Simulation summary

Task: estimate the r2SCAN+rVV10 result for B1 NdP.
Answer: E_form -1.80 eV atom⁻¹